Computed values

Crystal, Symmetry, Theory, Result
ZnPb3SeTe3, No. 38, DFT-r2SCAN, volume 33.1 Å³ per atom
NbAlMg2O6, No. 146, HISS, theoretical smallest direct gap 6.559 eV; hole mass (harmonic mean over directions) 1.596 m_e